Computed values

r²SCAN+rVV10 gives TiN(111), with a full layer of O in the places of the next N, after adsorbing 3.2 F per nm² (0.93 nm² cell) (remark: a rebuilt layer, which a real surface needn't reach; from a provisional projection) an average ICOHP of the intact Ti–O back bonds before surface modification (lifted surface Ti bonded to 1 added F) of -4.21 eV and a mean ICOHP per surviving Ti–O back bond on the modified surface (lifted surface Ti bonded to 1 of the added F atoms) of -5.66 eV. r²SCAN+rVV10 gives a rearranged configuration of F-bearing a-SiO2 after HF adsorption at 1.4 molecules/nm² (cell area 1.45 nm²) (remark: a rebuilt layer, which a real surface needn't reach; from a provisional projection; one patch of a glass that a learned potential made) a pre-modification mean ICOHP of the back bonds to O that survive, at surface Si that becomes bonded to 1 added F of -9.04 eV and a mean ICOHP per intact Si–O back bond in the modified surface, surface Si carrying 1 added F of -9.20 eV. r²SCAN+rVV10 gives the rearranged bare (010) surface of β-Ga2O3 after fluorine replaces 7.3 oxygen atoms per square nanometer in a ratio of 2 F to one O (cell area 1.37 nm²) (remark: a rebuilt layer, which a real surface needn't reach; from a provisional projection) a pre-modification mean ICOHP of the back bonds to O that survive, at surface Ga that becomes bonded to 1 added F of -4.35 eV and a mean ICOHP per intact Ga–O back bond in the modified surface, surface Ga carrying 1 added F of -4.61 eV. r²SCAN+rVV10 gives initially bare anatase TiO2(101), after replacing 3.4 O per nm² by S (cell area 1.16 nm²) (remark: from a provisional projection) a pre-modification mean ICOHP of the back bonds to O that survive, at surface Ti that becomes bonded to 1 added S of -4.08 eV and a mean ICOHP per intact Ti–O back bond in the modified surface, surface Ti carrying 1 added S of -4.22 eV. r²SCAN+rVV10 predicts that hydroxylated bixbyite In2O3(111) (3.4 bridging OH nm⁻²) after exchange of 2.3 OH nm⁻² for Cl (cell area 1.78 nm²) (remark: from a provisional projection) has a pre-modification mean ICOHP of the back bonds to O that survive, at surface In that becomes bonded to 1 added Cl of -3.46 eV and a mean ICOHP per intact In–O back bond in the modified surface, surface In carrying 1 added Cl of -3.53 eV. r²SCAN+rVV10 predicts that the initially clean (100) surface of MgO after 8.5 O per nm² have each been replaced by 2 F (cell area 1.41 nm²) (remark: a rebuilt layer, which a real surface needn't reach; from a provisional projection) has a pre-modification mean ICOHP of the back bonds to O that survive, at surface Mg that becomes bonded to 1 added F of -1.41 eV and a mean ICOHP per intact Mg–O back bond in the modified surface, surface Mg carrying 1 added F of -1.45 eV. r²SCAN+rVV10 gives initially clean a-InGaZnO4 with substitutional S_O at an areal density of 6.0 nm⁻² (cell area 1.16 nm²) (remark: a rebuilt layer, which a real surface needn't reach; from a provisional projection; one patch of a glass that a learned potential made) a pre-modification mean ICOHP of the back bonds to O that survive, at surface In that becomes bonded to 1 added S of -4.04 eV and a mean ICOHP per intact In–O back bond in the modified surface, surface In carrying 1 added S of -3.78 eV. r²SCAN+rVV10 gives initially bare wurtzite ZnO(10-10), after adsorbing 1.5 HF per nm² (1.34 nm² cell) (remark: from a provisional projection) a pre-modification mean ICOHP of the back bonds to O that survive, at surface Zn that becomes bonded to 1 added F of -2.41 eV and a mean ICOHP per intact Zn–O back bond in the modified surface, surface Zn carrying 1 added F of -1.87 eV. r²SCAN+rVV10 predicts that Al2O3 (amorphous, OH-terminated, rearranged) with Cl substituted for OH at an areal density of 5.4 nm⁻² (cell area 1.11 nm²) (remark: a rebuilt layer, which a real surface needn't reach; from a provisional projection; one patch of a glass that a learned potential made) has a pre-modification mean ICOHP of the back bonds to O that survive, at surface Al that becomes bonded to 1 added Cl of -5.48 eV and a mean ICOHP per intact Al–O back bond in the modified surface, surface Al carrying 1 added Cl of -5.41 eV. r²SCAN+rVV10 predicts that pristine m-ZrO2(-111) after substitution of S for 5.3 O/nm² (cell area 1.33 nm²) (remark: from a provisional projection) has a pre-modification mean ICOHP of the back bonds to O that survive, at surface Zr that becomes bonded to 2 added S of -4.07 eV and a mean ICOHP per intact Zr–O back bond in the modified surface, surface Zr carrying 2 added S of -4.20 eV. r²SCAN+rVV10 predicts that the La2O3 (0001) facet (hexagonal phase, hydroxylated with OH, rearranged) after an areal HF uptake of 6.7 nm⁻² (cell area 1.20 nm²) (remark: a rebuilt layer, which a real surface needn't reach; from a provisional projection) has a pre-modification mean ICOHP of the back bonds to O that survive, at surface La that becomes bonded to 1 added F of -3.40 eV and a mean ICOHP per intact La–O back bond in the modified surface, surface La carrying 1 added F of -2.84 eV. r²SCAN+rVV10 gives a rearranged form of bare monoclinic HfO2(001), after adsorbing 2.8 HF per nm² (1.05 nm² cell) (remark: a rebuilt layer, which a real surface needn't reach; from a provisional projection) a pre-modification mean ICOHP of the back bonds to O that survive, at surface Hf that becomes bonded to 1 added F of -5.15 eV and a mean ICOHP per intact Hf–O back bond in the modified surface, surface Hf carrying 1 added F of -4.58 eV.